We ran rev-vdW-DF2 on an ordered monolayer of the thiol C12H10S (R-SH → RS* + ½ H2, R = biphenyl-4-yl) on bare Cu(100) surface (3.94 molecules per nm², 2 per cell) (remark: this kind of calculation missed its lab check; without the metal adatoms that real thiolates bind) and found that its monolayer thickness d between the uppermost atoms of the uncoated substrate and of the molecules, neglecting H is 10.1 angstrom.